Calculated properties

Task: estimate the GW (G₀W₀@HSE06) result for CsSbN2 in No. 227.
Answer: calculated smallest direct gap 1.975 eV

Q: What does vdW-DF3-opt1 give for O1-NiO2?
A: The calculated smallest direct gap is 0.960 eV.

Q: What does mBEEF give for the calcium hydride CaH2 in No. 225 (biaxially strained by +1% in the (001) plane)?
A: The calculated smallest direct gap is 3.686 eV.

Task: estimate the DFT-LDA result for the zirconium titanium tin sulfide ZrTiSnS6 in No. 156.
Answer: calculated smallest direct gap 0.501 eV

Task: estimate the mTASK result for AuPF6 in No. 216.
Answer: calculated smallest direct gap 3.154 eV

Q: What does GGA-PBEsol give for the potassium ytterbium bromide KYbBr3 in No. 221 (remark: 4f levels left out)?
A: The calculated smallest direct gap is 4.147 eV.

Q: What does HSE give for Ga2Al2B3P7 in No. 160?
A: The calculated smallest direct gap is 1.669 eV.

Task: estimate the RS-DDH result for Bi2InS4I in No. 12.
Answer: calculated smallest direct gap 2.190 eV

Task: estimate the HSE result for InGaB2As4 in No. 1 (biaxially strained by -0.75% in the (001) plane).
Answer: calculated smallest direct gap 0.912 eV

Task: estimate the HSE result for Ni2In-type BaF2 (at 12 GPa).
Answer: calculated smallest direct gap 8.038 eV, hole mass (harmonic mean over directions) 1.944 m_e and median energy of the optical transitions 15.68 eV
In experiments on BaF2 (fluorite, Fm-3m) at ambient pressure, the smallest direct gap is 11.0 eV (single crystal, Γ15-Γ1 interband transition, above exciton peak, reflection spectra).

Q: What does r²SCAN+rVV10 give for C42H24N16O2 in No. 2 (remark: doubtful: the cell isn't fully relaxed)?
A: The calculated smallest direct gap is 0.072 eV.

Task: estimate the r²SCAN+rVV10 result for C2Cl4N3P in No. 63 (at 0.5 GPa).
Answer: calculated smallest direct gap 3.893 eV